Simulation summary

compound	case	theory	remark	result
H-covered AlN(0001)-2×2 with N adatoms	neutral Ga atom on Al's site, 1.00 nm² cell	RPBE//r2SCAN+rVV10	r2SCAN+rVV10 missed its lab check	segregation energy from the fifth atomic layer to the top atomic layer (a covered site) (negative if favourable) -0.40 eV; segregation energy from the fifth atomic layer to the top atomic layer (a site that bears an adatom) (negative if favourable) -0.23 eV; segregation energy from the fifth atomic layer to the third atomic layer (negative if favourable) -0.28 eV
hydrogen-terminated GaN(0001) surface	neutral Zn atom on Ga's site, 0.75 ML H coverage, 1.05 nm² surface cell	HSE06-D3(BJ)//r2SCAN+rVV10	r2SCAN+rVV10 missed its lab check; the polar slab has an unscreened field	segregation energy from the fifth atomic layer to the top atomic layer (a covered site) (negative if favourable) -0.43 eV; segregation energy from the fifth atomic layer to the top atomic layer (a threefold site) (negative if favourable) -0.59 eV
H-covered AlN(0001)	neutral In atom on Al's site, H on three top atoms in four, 1.00 nm² cell	HSE06-D3(BJ)//r2SCAN+rVV10	r2SCAN+rVV10 missed its lab check; includes a rearrangement of the surface	segregation energy from the fifth atomic layer to the top atomic layer (a covered site) (negative if favourable) -1.23 eV; segregation energy from the fifth atomic layer to the top atomic layer (a threefold site) (negative if favourable) -0.62 eV; segregation energy from the fifth atomic layer to the third atomic layer (negative if favourable) 0.06 eV
hydrogen-terminated GaN(0001) surface	neutral Mg atom on Ga's site, 0.75 ML H coverage, 1.05 nm² surface cell	r2SCAN+rVV10	this method missed its lab check; includes a rearrangement of the surface; other bonds change too; the polar slab has an unscreened field	segregation energy from the fifth atomic layer to the top atomic layer (a covered site) (negative if favourable) -0.74 eV
hydrogen-terminated GaN(0001) surface	neutral Sc atom on Ga's site, 0.75 ML H coverage, 1.05 nm² surface cell	r2SCAN+rVV10	this method missed its lab check	segregation energy from the fifth atomic layer to the top atomic layer (a covered site) (negative if favourable) 0.82 eV; segregation energy from the fifth atomic layer to the top atomic layer (a threefold site) (negative if favourable) -0.37 eV; third-atomic-layer segregation energy referenced to the fifth atomic layer (negative if exothermic) 0.04 eV
GaN(0001)-2×2, N adatom structure, H-covered	neutral Sn atom on Ga's site, A = 1.05 nm² per surface cell	r2SCAN+rVV10	this method missed its lab check; the polar slab has an unscreened field	segregation energy from the fifth atomic layer to the top atomic layer (a covered site) (negative if favourable) -0.51 eV; segregation energy from the fifth atomic layer to the top atomic layer (a site that bears an adatom) (negative if favourable) -1.71 eV
hydrogen-terminated GaN(000-1) surface	neutral O atom on N's site, 0.75 ML H coverage, 1.05 nm² surface cell	rev-vdW-DF2//r2SCAN+rVV10	r2SCAN+rVV10 missed its lab check; the polar slab has an unscreened field	segregation energy from the fifth atomic layer to the top atomic layer (a covered site) (negative if favourable) 0.83 eV; third-atomic-layer segregation energy referenced to the fifth atomic layer (negative if exothermic) -0.05 eV
GaN(0001)-2×2, N adatom structure, H-covered	neutral Be atom on Ga's site, A = 1.05 nm² per surface cell	RPBE//r2SCAN+rVV10	r2SCAN+rVV10 missed its lab check; may include the trapping of the dopant's carrier; the polar slab has an unscreened field	segregation energy from the fifth atomic layer to the top atomic layer (a covered site) (negative if favourable) 0.23 eV
hydrogen-terminated GaN(0001) surface	neutral B atom on Ga's site, 0.75 ML H coverage, 1.05 nm² surface cell	RPBE//r2SCAN+rVV10	r2SCAN+rVV10 missed its lab check	segregation energy from the fifth atomic layer to the top atomic layer (a covered site) (negative if favourable) -0.51 eV; segregation energy from the fifth atomic layer to the top atomic layer (a threefold site) (negative if favourable) -1.10 eV; third-atomic-layer segregation energy referenced to the fifth atomic layer (negative if exothermic) -0.22 eV